Within rev-vdW-DF2, Pt(CH3)2(CO)2 adsorbed on Si-terminated PtSi(011) (axes b < a < c) precovered with 3.8 N(CH3)2 per nm² (1.58 nm² cell) is found to have a shortest interfacial Pt–Si bond, adsorbate Pt to surface Si of 2.38 Å, a shortest platinum-platinum bond from adsorbate to surface of 3.08 Å, a shortest interfacial C–Si bond, adsorbate C to surface Si of 1.95 Å, a longest intra-adsorbate Pt-C bond length of 2.16 Å and a longest intra-adsorbate C-O bond length of 1.20 Å.